* Pt8Ni2ZnHg (space group I4/mmm): optB88-vdW (remark: doubtful: it includes the strain energy of another functional's geometry) energy of formation -0.08 eV per atom
* hexagonal Ag1 Si1 Sr1 (space group P63/mmc): HSE06 energy of formation -0.28 eV per atom
* monoclinic Al3 In1 N3 P1 (space group Pm): r2SCAN energy of formation -0.93 eV per atom
* tetragonal Mg2 N1 Sn1 Y1 (space group P4/mmm): r2SCAN energy of formation -0.90 eV per atom
* orthorhombic B4 Ni5 Rh1 Sc2 (space group Cmmm): r²SCAN-L energy of formation -0.50 eV per atom
* monoclinic Cd2 Mg1 Te4 Zn1 (space group Cm): HSE06 energy of formation -0.71 eV per atom
* tetragonal Sc3 Y1 Zn4 (space group P4/mmm): PBEsol energy of formation -0.36 eV per atom
* tetragonal Cu1 Rh1 Si2 Zr1 (space group I-4m2): HSE06 (remark: doubtful: it includes the strain energy of another functional's geometry) energy of formation -0.86 eV per atom
* tetragonal Al1 Mg1 Ni2 (space group P4/mmm): PBEsol energy of formation -0.42 eV per atom
* orthorhombic La1 Si5 (space group Immm): PBEsol energy of formation -0.27 eV per atom
* orthorhombic Cu1 Ga3 Sr2 (space group Pmm2): r2SCAN energy of formation -0.44 eV per atom
* trigonal F6 Ge1 Li1 Tl1 (space group P312): PET-MAD-S 1.6 (machine-learned potential) energy of formation -2.72 eV per atom
* rhombohedral Al4 As4 B3 P3 (space group R3m): r2SCAN energy of formation -0.24 eV per atom
* monoclinic Ag1 As2 Au1 O4 (space group Pm): PBEsol energy of formation -0.67 eV per atom
* InAl2PAs2 (space group Cm): r2SCAN energy of formation -0.57 eV per atom
* MgScCu3Ag (space group R3m): LDA (remark: doubtful: it includes the strain energy of another functional's geometry) energy of formation -0.19 eV per atom
* Fr2Na3I2Cl3 (space group Cm): PBEsol energy of formation -1.69 eV per atom
* orthorhombic Al1 As3 B1 Ga1 (space group Imm2): LAK energy of formation -0.20 eV per atom
* monoclinic Ge2 Mo1 Si2 Ta1 (space group C2/m): optB88-vdW energy of formation -0.08 eV per atom
* Nb2MoPd (space group P4/mmm): PBEsol energy of formation -0.16 eV per atom
* rhombohedral Cd3 Mg4 S6 Se1 (space group R3m): PET-MAD-S 1.6 (machine-learned potential) energy of formation -1.28 eV per atom
* monoclinic Bi1 Lu3 O6 Sb2 (space group C2/m): optB86b-vdW (remark: doubtful: it includes the strain energy of another functional's geometry) energy of formation -2.55 eV per atom
* tetragonal Ag1 Pt1 Zn2 (space group P4/mmm): WC energy of formation -0.39 eV per atom
* HfPtAl (space group P63/mmc): SevenNet-0 (machine-learned potential) energy of formation -0.97 eV per atom